## TiAu4 (I4/m), +2.4% biaxial strain in the (110) plane
EAM (force field) results
E_strained − E_unstrained: 5.390 meV per atom
half-trace of the in-plane stress tensor (compression negative): 1.879 GPa

## Y2C3N6 (C2/m), -4.5% biaxial strain in the (001) plane, other dimensions held
DFT (PBEsol) results
E_strained − E_unstrained: 35.35 meV per atom
half-trace of the in-plane stress tensor (compression negative): -11.12 GPa

## GaAlN2 (P4/mmm), -3% uniaxial strain along [100]
DFT (r2SCAN) results
E_strained − E_unstrained: 13.71 meV per atom
tension-positive uniaxial stress: -16.68 GPa

## Sn3As2SeS5 (P1), -0.5% biaxial strain in the (010) plane
DFT (PBEsol) results
E_strained − E_unstrained: 0.155 meV per atom
half-trace of the in-plane stress tensor (compression negative): -0.201 GPa

## BiRhI6 (C2), -2.25% uniaxial strain along [100], other dimensions held
rVV10 results
E_strained − E_unstrained: 1.756 meV per atom
tension-positive uniaxial stress: -0.664 GPa

## tetragonal rutile stannic oxide, -3% biaxial strain in the (110) plane
DFT (r2SCAN) results
E_strained − E_unstrained: 42.29 meV per atom
half-trace of the in-plane stress tensor (compression negative): -19.32 GPa

## fluorite-type AuIn2, +1.6% uniaxial strain along [111]
HISS results
remark: doubtful
E_strained − E_unstrained: 1.810 meV per atom

## LuSbI6 (C2), +2% biaxial strain in the (001) plane, other dimensions held
r²SCAN+D3(BJ) results
E_strained − E_unstrained: 3.408 meV per atom
half-trace of the in-plane stress tensor (compression negative): 0.619 GPa

## AlBiSe (P21/m), -2.4% uniaxial strain along [010]
r²SCAN+D3(BJ) results
E_strained − E_unstrained: 3.829 meV per atom
tension-positive uniaxial stress: -1.738 GPa

## Ca6Se3O2 (C2/m), +1% biaxial strain in the (001) plane
DFT (LDA) results
E_strained − E_unstrained: 1.616 meV per atom
half-trace of the in-plane stress tensor (compression negative): 1.180 GPa

## LiCd2GaS4 (I-42m), -3% biaxial strain in the (001) plane
DFT (PBEsol) results
E_strained − E_unstrained: 6.123 meV per atom
half-trace of the in-plane stress tensor (compression negative): -1.516 GPa

## Si6GeCSn4 (C2), +2.4% biaxial strain in the (001) plane
hybrid DFT (HSE06) results
E_strained − E_unstrained: 10.74 meV per atom
half-trace of the in-plane stress tensor (compression negative): 3.107 GPa

## 4H-zinc(II) sulfide, -2.4% uniaxial strain along [11-20]
PET-OMat-S (machine-learned potential) results
E_strained − E_unstrained: 3.451 meV per atom
tension-positive uniaxial stress: -2.299 GPa

## Co2Al2Si (P-3m1), +2% uniaxial strain along [0001], other dimensions held
MACE-MPA-0 (machine-learned potential) results
E_strained − E_unstrained: 5.078 meV per atom
tension-positive uniaxial stress: 6.067 GPa

## Ge5C3 (Cm), +2% biaxial strain in the (001) plane
PET-OMat-S (machine-learned potential) results
E_strained − E_unstrained: 7.402 meV per atom
half-trace of the in-plane stress tensor (compression negative): 3.994 GPa

## orthorhombic silicon(IV) sulfide, +1.5% uniaxial strain along [100]
PBEsol+D3(BJ) results
remark: doubtful: it relaxed to a cell whose proportions differ from the given one's by over 8%
E_strained − E_unstrained: 0.083 meV per atom
tension-positive uniaxial stress: 0.127 GPa